DFT results

LAK predicts that La6SnPb2 in Amm2 has a computed band-gap energy of 0.0 eV. PET-MAD-S 1.6+D3(BJ) (machine-learned potential) predicts that C10H24P2O4 in C2/m has an average volume per atom of 9 Å³ per atom. HSE06+D3(BJ) gives C8H7BrO2Ru in P-1 (at 4 GPa) a computed band-gap energy of 3.8 eV. vdW-DF predicts that PtCu6Al7 in P2/m has a density of states within about 0.4 eV of the Fermi energy of 0.275 states/eV per atom. HSE06+D3 predicts that CBr3F3Ge in C2/m (at 4 GPa) has an average volume per atom of 20 Å³ per atom. DFT (PBEsol) gives ZnSiSbAs in I2_12_12_1 a hole effective mass (harmonic mean over directions) of 0.093 m₀. OFR2 gives Na2ScRuO6 in P4/mmm (ordering with P4/mmm symmetry, 33% of pairs unlike) a density of states within about 0.4 eV of the Fermi energy of 0.585 states/eV per atom, a spin polarisation near the Fermi level of 14.44 % and a largest local magnetic moment (spin contribution) of 0.216 μ_B. r²SCAN+D4 gives C2As2F12N2Te4 in P2_1/c (at 4 GPa) an average volume per atom of 16 Å³ per atom. DFT (PBEsol) predicts that CrGaB2O6 in R-3 has an elastic stiffness constant C44 of 100.3 GPa, a largest local magnetic moment (spin contribution) of 2.804 μ_B, an E_MAE (easy axis > 0) of -0.007 meV per atom, a magnetocrystalline anisotropy energy density (positive for an easy axis) of -0.132 MJ/m³, an orbital moment of the most magnetic element of -0.031 μ_B and a VRH Poisson's ratio of 0.268. As measured, Cl2 (orthorhombic, Cmce) has a density of 2030 kg/m³, or 2.03 g/cm³. r²SCAN+D3(BJ) predicts that Cl in C2/m (remark: doubtful) has a theoretical density of 2.095 g/cm^3 and an angle β between the conventional lattice vectors a and c of 116.1 deg. DFT (PBEsol) gives Pb3S2Te in C2/m (ordered variant in C2/m) an average volume per atom of 28 Å³ per atom. TPSS gives Ni2SnSb in P-6m2 a density of states within about 0.2 eV of the Fermi energy of 0.491 states/eV per atom and an average Fermi velocity of 6.619 10⁵ m/s. DFT-LDA gives Zr2TaS6 in C2/m a density of states within about 0.2 eV of the Fermi energy of 0.347 states/eV per atom. optB88-vdW gives TaAgCu in P4/nmm ([100] axis strained uniaxially by -1%) a density of states within about 0.2 eV of the Fermi energy of 0.390 states/eV per atom, an E(ε) − E(0) of 0.783 meV per atom and a uniaxial stress (tension positive) of -1.896 GPa. HSE06+D3 gives delta-gallium monoselenide ([1-100] axis strained uniaxially by -1.2%) a mean ε_trans of 0.271 %. HSE06 hybrid DFT predicts that Ni3Pt4Cu in P4/mmm (remark: doubtful) has an average volume per atom of 14 Å³ per atom. DFT (PBEsol) gives WCuRu3 in Cm a density of states within about 0.2 eV of the Fermi energy of 0.790 states/eV per atom. TM gives SrGa2P2 in P63/mmc a median of the optical transition energies of 3.683 eV. r²SCAN+SOC gives HfZr4In in Cmmm a density of states within about 0.2 eV of the Fermi energy of 1.066 states/eV per atom. HSE06 hybrid DFT gives RbK2Ag3C6 in C2/m a unit cell dimension a of 12.31 angstrom, a unit-cell parameter b of 6.234 angstrom, a unit cell dimension c of 8.179 angstrom, a theoretical density of 3.008 g/cm^3, an average nearest-neighbor distance of 1.910 angstrom and an angle β between the conventional lattice vectors a and c of 100.3 deg. optB88-vdW predicts that SnIn4Se7 in P-3m1 has a formation energy from the elements of -0.5 eV/atom. r²SCAN+D3(BJ) predicts that C3H9In in P42/n (at 3 GPa) (remark: without LO-TO splitting) has a highest phonon wavenumber at q = 0 (without LO–TO splitting) of 3213 cm^-1. DFT (PBEsol) gives MnCo2Pt8 in C2/m a magnetization M of 0.8 μB/atom. DFT-LDA gives C5H13Cl3N2Zn in P2_1 a hole effective mass (harmonic mean over directions) of 3.534 m₀.